revPBE+D3(BJ) run on alpha-SnO (P4/nmm), P substituting for O, 1 in 16 finished: substitution energy = 4.57 eV
DFT-LDA run on ordered Si0.5Ge0.5 (P1), boron incorporated on the silicon sublattice (site 3 of 6), sublattice concentration 1/12 (remark: doubtful: it includes the strain energy of another functional's geometry) finished: substitution energy = 0.86 eV